Simulation summary

At the r2SCAN level, Mg2TaN3 (Cmce) shows a cell volume per atom of 12.6 Å^3/atom.
According to r2SCAN, Fe5Pt4Mn (P4/mmm) has a cell volume per atom of 13.8 Å^3/atom.
According to PBEsol, Ta7VC4 (Pm) has a cell volume per atom of 13.3 Å^3/atom.
According to PBEsol, Sc2CuAgO4 (C2/m) (at 3 GPa) has a cell volume per atom of 12.8 Å^3/atom.
According to PET-OMat-S (machine-learned potential), HgAg4As2 (R-3m) has a cell volume per atom of 19.7 Å^3/atom.
At the PBEsol level, RbNaPb2P2 (P3m1) shows a cell volume per atom of 29.5 Å^3/atom.
At the PBEsol level, Li2WF6 (P-31c) shows a cell volume per atom of 11.2 Å^3/atom.
According to r2SCAN, Mg2ZnHgTe4 (Pm) has a cell volume per atom of 32.8 Å^3/atom.
At the HSE06 level, Sr3Rh7Cu2 (R-3m) shows a cell volume per atom of 17.7 Å^3/atom.
According to PBEsol, Sc3Zn4Si4 (Immm) (-1.2% uniaxial strain along [010]) has a cell volume per atom of 15.8 Å^3/atom.
According to r2SCAN, SiGe4 (R-3m) has a cell volume per atom of 22.2 Å^3/atom.
At the r2SCAN level, Zr5Al3 (I4/mcm) (-0.75% uniaxial strain along [001]) shows a cell volume per atom of 20.5 Å^3/atom.